DFT-PBEsol predicts that Ti4Zr4CN in C2/m, no. 12 has an average distance from the Ti site to its 3 nearest neighbors of 2.085 angstrom. DFT-r2SCAN predicts that Ti2RuFeO6 in Cm, no. 8 has an average distance from the Ti site to its 3 nearest neighbors of 1.907 angstrom.